CaIn$_6$Sn (P4/mmm, tetragonal), neutral calcium-site vacancy (V$_\text{Ca}$), simulation box of 32 atoms | r2SCAN+SOC (remark: doubtful) | density of states within about 0.4 eV of the Fermi level: 0.416 states/eV per atom
Ca$_3$Hf$_2$N$_6$Ta (C2/m, monoclinic) | OFR2 | density of states within about 0.4 eV of the Fermi level: 0.160 states/eV per atom
Hf$_3$Mo$_8$Ti (P$\bar{4}$m2, tetragonal) | OFR2 | density of states within about 0.4 eV of the Fermi level: 0.607 states/eV per atom
La4BiAs2 (P21/m), P substituting for As, 1 in 8 | DFT (PBEsol) | density of states within about 0.4 eV of the Fermi level: 0.761 states/eV per atom
CuNbPd$_6$ (P4/mmm, tetragonal), neutral niobium-site vacancy (V$_\text{Nb}$), simulation box of 32 atoms | optB88-vdW | density of states within about 0.4 eV of the Fermi level: 0.943 states/eV per atom
tungsten (W) (Pm$\bar{3}$n, cubic), substitutional tantalum dopant (Ta$_\text{W}$) (12-fold site), 1/32 substitution | hybrid DFT (HSE06) | density of states within about 0.4 eV of the Fermi level: 0.304 states/eV per atom
Ta5B2P (Fmmm) | hybrid DFT (HSE06) | density of states within about 0.4 eV of the Fermi level: 0.165 states/eV per atom
CaGe$_2$PdRu (I$\bar{4}$m2, tetragonal) | rev-vdW-DF2 | density of states within about 0.4 eV of the Fermi level: 0.418 states/eV per atom
AuPd$_3$Sb$_6$Sn$_2$ (R$\bar{3}$, rhombohedral), cadmium at the palladium position (Cd$_\text{Pd}$), 1/6 substitution | BLYP | density of states within about 0.4 eV of the Fermi level: 0.472 states/eV per atom
Al$_2$Cu$_2$HfPd$_2$Zr (P$\bar{4}$m2, tetragonal), zinc at the aluminum position (Zn$_\text{Al}$) (site 1 of 2), 1/8 substitution | DFT (r2SCAN) | density of states within about 0.4 eV of the Fermi level: 0.421 states/eV per atom
As$_2$HfSb$_2$Zr$_3$ (P3m1, trigonal) | DFT (r2SCAN) | density of states within about 0.4 eV of the Fermi level: 0.310 states/eV per atom
CuRu$_6$Ta$_5$ (Immm, orthorhombic) | DFT (r2SCAN) | density of states within about 0.4 eV of the Fermi level: 0.702 states/eV per atom